Calculations on a 4H-Al₃GaN₄ layer (d = 4 µm, doping N = 2·10¹⁵ cm⁻³) with DFT (PBEsol) yield an energy above the binaries of 12.8 meV per atom.